First-principles data

orthorhombic InO4V | Boltzmann equation in r²SCAN | wave-like tunneling fraction of the lattice thermal conductivity at 300 K from the Boltzmann transport equation with r2SCAN 1.79 % | max-to-min anisotropy ratio of the phonon thermal conductivity at 300 K from r²SCAN BTE calculations 1.61 | lowest directional κL at 300 K (r2SCAN, phonon BTE) 9.26 W/m·K | average frequency-normalised phonon linewidth at 300 K (Boltzmann transport, r2SCAN) 1.53 % | average κL at 300 K (BTE, r2SCAN) 11.89 W/m·K | r²SCAN κl,avg at T = 300 K and grain size d = 20 nm 3.62 W/m·K
CsLi2BS3 in Pnma | Boltzmann equation in r²SCAN | wave-like tunneling fraction of the lattice thermal conductivity at 300 K from the Boltzmann transport equation with r2SCAN 35.63 % | max-to-min anisotropy ratio of the phonon thermal conductivity at 300 K from r²SCAN BTE calculations 1.23 | lowest directional κL at 300 K (r2SCAN, phonon BTE) 0.55 W/m·K | average frequency-normalised phonon linewidth at 300 K (Boltzmann transport, r2SCAN) 5.99 % | average κL (r2SCAN, 300 K) 0.604 W/m·K